According to rVV10, Hg4C4PN7 (space group P1) (remark: doubtful: the cell and its end members may not have kept one structure) has a mixing energy relative to HgCN2 and HgCP2 in the P21/c structure of -41.26 meV per atom.

At the HSE06 level, Sr2Ca4Te5Se (space group #12) shows a theoretical E_g of 2.38 eV.